DFT results

| crystal | symmetry | case | functional | remark | effective activation energy for Ru vacancy-mediated diffusion along the a axis at 300 °C (formation + migration) [eV] | effective activation energy for Si vacancy-mediated diffusion along the a axis at 300 °C (formation + migration) [eV] |
|---|---|---|---|---|---|---|
| Ru2Si | Pnma | 0.2 at.% excess Ru | RPBE + dilute-defect thermodynamics | the same calculation in r2SCAN missed its lab check on diffusion in compounds | 3.38 | 4.04 |